Calculated properties

| Formula | Symmetry | Case | Method | Remark | Result |
|---|---|---|---|---|---|
| orthorhombic strontium stannate | Imma | V_Sr[0], under strontium-rich conditions | r2SCAN | Another defect let the crystal relax to a form that is 3 meV per atom lower, so the crystal is unstable at 0 K, and these numbers are for the undistorted form | E_f (unrelaxed) 10.98 eV |
| tetragonal BaPdGe3 | I4mm | V_Ba[0], under barium-rich conditions | r2SCAN | - | E_f (unrelaxed) 4.02 eV; change in total magnetic moment 0.0 μB |
| hexagonal WAl5 | P6_322 | V_Al[0], 6g site at (0.66, 0, 0), under Al-rich conditions | r2SCAN | - | E_f (unrelaxed) 2.24 eV; change in total magnetic moment 0.0 μB |
| AlTi7N8 | Fm-3m | neutral Ti vacancy, site 4b at 0.5 0.5 0.5, Ti-rich | r2SCAN | - | E_f (unrelaxed) 3.14 eV; change in total magnetic moment 0.0 μB |
| Y2Ir2O7 | Fd-3m | neutral O vacancy, site 48f at 0.41 0.12 0.12, O-rich | r2SCAN | - | E_f (unrelaxed) 4.46 eV; change in total magnetic moment 0.1 μB |
| monoclinic ordered Sc0.125Ga0.875N | Cm | V_Ga[0], 2a site (0.5, 0, 0.0), Ga-rich conditions | r2SCAN | - | E_f (unrelaxed) 7.98 eV; change in total magnetic moment 3 μB |
| AlB2-type MgB2 | P6/mmm | neutral B vacancy, B-rich | r2SCAN | - | E_f (unrelaxed) 2.62 eV |
| rhombohedral RuSiP3O11 | R-3c | V_O[0], 36f site at (0.09, 0.22, 0.87), O-rich conditions | r2SCAN | - | E_f (unrelaxed) 4.69 eV; change in total magnetic moment 0.0 μB |
| monoclinic La2MnZrS6 | P2_1/c | V_S[0], 4e site (0.26, 0.69, 0.44), under S-rich conditions | r2SCAN | - | E_f (unrelaxed) 4.37 eV |
| monoclinic CuInTeS | Cc | V_Cu[0], under copper-rich conditions | r²SCAN+rVV10 | - | E_f (unrelaxed) 0.57 eV |
| 1T-HfSe2 | P-3m1 | neutral Se vacancy, Se-rich | r²SCAN+rVV10 | - | E_f (unrelaxed) 4.33 eV; change in total magnetic moment 0.0 μB |
| CdO | Pm-3m | neutral Cd vacancy, Cd-rich | r2SCAN | Another defect let the crystal relax to a form that is 137 meV per atom lower, so the crystal is unstable at 0 K, and these numbers are for the undistorted form | E_f (unrelaxed) 3.93 eV |